Calculated properties

Calculations on the formation of RhH(PF3)3* and PF3* from RhH(PF3)4* on rhodium (111) precovered with CO at an areal density of 5.7 × 10¹⁴ cm⁻² (1.57 nm² cell) with optB88-vdW//rev-vdW-DF2 (remark: the same calculation in rev-vdW-DF2 missed its lab check on clean surfaces' barriers) yield a transition-state energy relative to the adsorbed reactant of 0.06 eV.